When Mo2O5 (molybdenum pentoxide) [No. 65] is calculated with r2SCAN+U, the bulk modulus B_0 is 216 GPa.
We ran r2SCAN+U on BeMnAl2O6 [No. 2] and found that its bulk modulus B_0 is 228 GPa.
When AgAu2I3 [No. 113] is calculated with r2SCAN+rVV10, the bulk modulus B_0 is 17 GPa.
We ran r²SCAN on CaGdAu2Ge2 [P3m1] and found that its bulk modulus B_0 is 71 GPa.
When Hf3GeO8 [No. 121] is calculated with r²SCAN, the bulk modulus B_0 is 229 GPa.
When CaMn2B6 [Immm] is calculated with r²SCAN, the bulk modulus B_0 is 183 GPa.
When Rb2Pb2S3 [No. 15] is calculated with r2SCAN+rVV10, the bulk modulus B_0 is 19 GPa.
When ScUO4 [No. 15] is calculated with r²SCAN, the bulk modulus B_0 is 153 GPa.
We ran r²SCAN on PbGe2O6 [No. 12] and found that its bulk modulus B_0 is 170 GPa.
We ran r²SCAN on NaWN2 [No. 194] and found that its bulk modulus B_0 is 177 GPa.
When ZrVSi [No. 129] is calculated with r²SCAN, the bulk modulus B_0 is 163 GPa.
When Li2MnNi4In3 [No. 160] is calculated with r²SCAN, the bulk modulus B_0 is 102 GPa.